Computed values

DFT-PBEsol gives RuCoNiSi$_{6}$ (P3m1, trigonal) a N(E) within ~0.2 eV of E$_{F}$ of 0.364 states/eV per atom. GLLB-SC gives KPbCO$_{3}$F (P$\bar{6}$m2, hexagonal) an effective mass of electrons of 0.77 m_e. PBE+D3(BJ) predicts that ordered W$_{0.75}$Mo$_{0.25}$S$_{0.5}$Se$_{1.5}$ (P3m1, trigonal) (+2.4% strain along [11$\bar{2}$0], no Poisson relaxation) (remark: doubtful) has an effective mass of electrons of 0.48 m_e. DFT-PBE predicts that HfWN$_{2}$ (P$\bar{3}$m1, trigonal) has an enthalpy of formation of -0.7 eV per atom.